{"formula": "orthorhombic TiGaSi", "sg": "Cmcm", "case": "+0.8% uniaxial strain parallel to [010]", "xc": "r2SCAN+SOC", "electronic DOS in a window of about ±0.2 eV centered on the Fermi energy [states/eV per atom]": 0.492, "E_strained − E_unstrained [meV/atom]": 0.453, "uniaxial stress (+ tensile, − compressive) [GPa]": 1.251}
{"formula": "tetragonal Pd4AuGaP", "sg": "P4/mmm", "xc": "PET-OMat-S (machine-learned potential)", "remark": "without LO-TO splitting", "maximum zone-center phonon frequency (no LO-TO splitting) [cm-1]": 326}
{"formula": "Ca2VI6", "sg": "P-31m", "xc": "r2SCAN+D3(BJ)-ATM", "remark": "doubtful", "effective mass of electrons [mₑ]": 2.65}
{"formula": "monoclinic Zr2ZnN", "sg": "C2/m", "xc": "PBEsol", "V/N [Å³/atom]": 15.7}
{"formula": "rhombohedral Cd2HgO3", "sg": "R-3m", "xc": "PBEsol", "bulk modulus B_0 [GPa]": 110}
{"formula": "orthorhombic ScIrGa2", "sg": "Cmcm", "case": "at 3 GPa", "xc": "HISS", "remark": "without LO-TO splitting", "maximum zone-center phonon frequency (no LO-TO splitting) [cm-1]": 248}
{"formula": "Pb4GeSn3", "sg": "Amm2", "case": "-2.4% biaxial strain in the (010) plane", "xc": "LDA", "lowest q = 0 optical phonon frequency ν_opt (minus sign if imaginary) [cm-1]": 19.71}
{"formula": "orthorhombic IrNi5", "sg": "Cmmm", "case": "under biaxial strain of -1.5% in the (010) plane", "xc": "r²SCAN", "V/N [Å³/atom]": 11.1}
{"formula": "hexagonal TiAg3", "sg": "P63/mmc", "case": "+2% (0001) biaxial strain, out-of-plane dimension fixed", "xc": "PBEsol+SOC", "net magnetic moment μ [μB per atom]": 0.26}
{"formula": "1T-TaTe2", "sg": "P-3m1", "xc": "vdW-DF-C09", "remark": "without LO-TO splitting", "maximum zone-center phonon frequency (no LO-TO splitting) [cm-1]": 217}
{"formula": "rhombohedral BaSrHf2O6", "sg": "R3", "xc": "MS0", "formation energy [eV per atom]": -3.50}
{"formula": "tetragonal Zr2TiZn", "sg": "P4/mmm", "xc": "MS1", "formation energy [eV per atom]": -0.13}
{"formula": "tetragonal Sc2N", "sg": "I41/amd", "xc": "PET-OMat-S (machine-learned potential)", "bulk modulus B_0 [GPa]": 111}
{"formula": "hexagonal Mo3Ru2Ni", "sg": "P-6m2", "xc": "PBEsol", "V/N [Å³/atom]": 13.9}
{"formula": "hexagonal CsZnAs", "sg": "P63/mmc", "xc": "PBEsol", "formation energy [eV per atom]": -0.42}
{"formula": "orthorhombic Zr2Si3", "sg": "Fdd2", "xc": "HSE06", "computed bandgap [eV]": 0.00}
{"formula": "cubic ZrV3C4", "sg": "Pm-3m", "case": "with the lattice vectors of TaV3C4", "xc": "WC", "computed bandgap [eV]": 0.00}
{"formula": "tetragonal GaAsO4", "sg": "I-4", "xc": "PBEsol+U", "remark": "without LO-TO splitting", "maximum zone-center phonon frequency (no LO-TO splitting) [cm-1]": 817}
{"formula": "trigonal SrMn2Bi2", "sg": "P-3m1", "xc": "PBEsol", "remark": "not the ground state", "V/N [Å³/atom]": 28.4}
{"formula": "orthorhombic GeSiO4", "sg": "Cmmm", "case": "under biaxial strain of +1.6% in the (010) plane", "xc": "PBEsol on HSE06 bands with spin–orbit coupling", "orientation-averaged electron mobility at 300 K [cm²/(V s)]": 405.7, "directionally averaged electron mobility in the plane of the applied strain at T = 300 K [cm²/(V s)]": 429.2, "300 K electron mobility, perpendicular to the plane of strain [cm²/(V s)]": 358.7}
{"formula": "LiCa2AgF6", "sg": "R3", "xc": "PBEsol", "C33 [GPa]": 65.58, "C44 [GPa]": 21.53, "Poisson's ratio ν_H in the Hill approximation": 0.349, "aggregate compressional wave velocity V_P [km s⁻¹]": 4.774, "shear sound speed (polycrystalline) [km s⁻¹]": 2.297, "θ_D from elastic constants [K]": 319.0}
{"formula": "monoclinic KLa2NbO6", "sg": "C2/m", "case": "under biaxial strain of +2% in the (001) plane", "xc": "PET-MAD-S 1.6 (machine-learned potential)", "lowest q = 0 optical phonon frequency ν_opt (minus sign if imaginary) [cm-1]": 84.29}
{"formula": "C15 NbCr2", "case": "+1.6% uniaxial strain parallel to [001]", "xc": "r²SCAN", "lowest q = 0 optical phonon frequency ν_opt (minus sign if imaginary) [cm-1]": 191.2}
{"formula": "tetragonal V3Zn", "sg": "P4/mmm", "case": "with the lattice vectors of V3Al", "xc": "HSE06", "electronic DOS in a window of about ±0.2 eV centered on the Fermi energy [states/eV per atom]": 0.617, "mean Fermi velocity ⟨v_F⟩ [10⁵ m/s]": 3.613}